According to LAK on r2SCAN geometries, a Ga atom (bonded to 5 O; 3.88 Å from the defect) at an O vacancy (charge 0; the missing O was bonded to 3 In and 1 Zn; nearest metals In at 1.3 Å, In at 2.1 Å, Zn at 2.2 Å, In at 2.9 Å and Ga at 3.0 Å) in amorphous InGaZnO4 (remark: such values missed their lab check; a learned potential made the glass) has a ⁷¹Ga quadrupolar coupling constant C_Q of -23.1 MHz.

At the ωB97X-D3(BJ) level, gaseous Hf(NHSi(NH2)3)(CH3)Cp2 shows a μ of 0.94 D.